DFT (r2SCAN) predicts that powellite (calcium molybdate) has a mass per unit volume of 4.274 g/cm3, a mean nearest-neighbour (NN) spacing of 1.888 Å, an a-axis length of 5.226 Å, a c lattice constant of 11.38 Å and an average distance d_avg from Ca to the 8 nearest atoms of 2.454 Å. Measurements on it find a density of 4.23 g/cm³ (powellite) and a = 5.226, c = 11.43 Å (scheelite, 298 K, X-ray diffraction). DFT (r2SCAN) gives BiGe2Mg2P3 (No. 5) a mass per unit volume of 4.200 g/cm3, a mean nearest-neighbour (NN) spacing of 2.434 Å, an a-axis length of 12.42 Å, a b-axis length of 5.877 Å, a c lattice constant of 6.052 Å and a lattice angle β of the conventional cell of 117.5 °. DFT (r2SCAN) gives ordered Ge0.25Sn0.75 (No. 67) a mass per unit volume of 5.251 g/cm3, a mean nearest-neighbour (NN) spacing of 2.688 Å, an a-axis length of 4.503 Å, a b-axis length of 11.22 Å, a c lattice constant of 10.73 Å and an average distance d_avg from Sn to the 4 nearest atoms of 2.804 Å. DFT (r2SCAN) gives Al2GaMgSr (No. 44) a mass per unit volume of 3.431 g/cm3, a mean nearest-neighbour (NN) spacing of 2.789 Å, an a-axis length of 4.418 Å, a b-axis length of 4.450 Å, a c lattice constant of 11.60 Å and a ⟨d⟩ from the Ga site to its 5 NNs of 2.688 Å. hybrid DFT (HSE06) predicts that O9Sc5Y (No. 157) has a mass per unit volume of 4.454 g/cm3, a mean nearest-neighbour (NN) spacing of 2.104 Å, an a-axis length of 5.908 Å, a c lattice constant of 5.646 Å and an average distance from the Sc site to its first coordination shell of 2.192 Å. DFT (r2SCAN) gives ordered Zn0.25Cd0.75Se0.5Te0.5 (No. 38) a mass per unit volume of 5.595 g/cm3, a mean nearest-neighbour (NN) spacing of 2.628 Å, an a-axis length of 4.420 Å, a b-axis length of 8.803 Å, a c lattice constant of 12.45 Å and a ⟨d⟩ from the Zn site to its 4 NNs of 2.596 Å. DFT-PBEsol predicts that HfO4Sn (No. 11) has a mass per unit volume of 4.916 g/cm3, a mean nearest-neighbour (NN) spacing of 1.973 Å, an a-axis length of 6.457 Å, a b-axis length of 4.000 Å, a c lattice constant of 9.448 Å and a lattice angle β of the conventional cell of 90.01 °. DFT (r2SCAN) predicts that AgGa2W (No. 123) has a mass per unit volume of 11.46 g/cm3, a mean nearest-neighbour (NN) spacing of 2.739 Å, an a-axis length of 4.669 Å, a c lattice constant of 2.867 Å and a ⟨d⟩ from the W site to its 12 NNs of 2.854 Å. DFT (r2SCAN) predicts that La2MgSr (No. 25) has a mass per unit volume of 4.362 g/cm3, a mean nearest-neighbour (NN) spacing of 3.475 Å, an a-axis length of 3.834 Å, a b-axis length of 4.853 Å, a c lattice constant of 7.973 Å and a ⟨d⟩ from the Sr site to its 12 NNs of 3.877 Å. DFT (r2SCAN) gives MgCu2Zn (P4/mmm) a mass per unit volume of 6.613 g/cm3, a mean nearest-neighbour (NN) spacing of 2.624 Å, an a-axis length of 4.007 Å, a c lattice constant of 3.390 Å and a ⟨d⟩ from the Cu site to its 12 NNs of 2.694 Å. DFT (r2SCAN) gives AlBW4 (No. 97) a mass per unit volume of 15.60 g/cm3, a mean nearest-neighbour (NN) spacing of 2.465 Å, an average distance d_avg from B to the 10 nearest atoms of 2.480 Å and an average distance d_avg from Al to the 10 nearest atoms of 2.480 Å. DFT (r2SCAN) gives Al2GaPt9 (No. 164) a mass per unit volume of 17.59 g/cm3, a mean nearest-neighbour (NN) spacing of 2.742 Å, an a-axis length of 5.511 Å, a c lattice constant of 6.744 Å, an average distance d_avg from Al to the 12 nearest atoms of 2.752 Å and an average distance d_avg from Ga to the 12 nearest atoms of 2.761 Å.